Computed values

Within r2SCAN on r2SCAN+rVV10 geometries, a C atom (in C5H7O2; bonded to 3 H and C; C-C 1.49 Å) of reacted acetylacetone (enol) (split into C5H7O2 (on Si) and H (on O)) on dehydrated amorphous SiO2 with strained, exposed Si sites and 1.4 free OH/nm² (surface coverage 0.69 nm⁻²) (remark: one small patch, and a learned potential made the glass; the surface is metastable, as it has a lower form; other products may be lower) is found to have an atoms-in-molecules (AIM) charge on C in the ground state of 0.04 e, a final-state partial charge on C from Bader analysis, including the charge of the core hole of -1.14 e and a screening electrons gained by the adsorbate with the core hole (Bader count, which overstates charge transfer) of 0.09.